Calculated properties

Within r2SCAN+rVV10, a 3-atom In cluster on bare rutile TiO2(110) (lowest heaped or upright form) (remark: depends on the slab's thickness) is found to have a shortest In-In distance within the cluster of 3.09 Å, a shortest distance to a surface O atom of 2.17 Å, a net Bader charge on the cluster of 2.14 e, a net Hirshfeld spin moment on the cluster of 0.0 μB and an adhesion energy against the free cluster frozen in this shape (positive if bound) of 3.75 eV.

Within DFT-PBEsol, In_5/c-TaN(100) (clean surface, distorted cubic substrate) (lowest in energy among the heaped or upright isomers) (remark: a soft, vacancy-free slab, unlike the real crystal) is found to have a shortest In-In distance within the cluster of 2.90 Å, a shortest distance to a surface N atom of 2.43 Å, a net Bader charge on the cluster of 0.25 e, a net Hirshfeld spin moment on the cluster of 0.0 μB and an adhesion energy against the free cluster frozen in this shape (positive if bound) of 6.17 eV.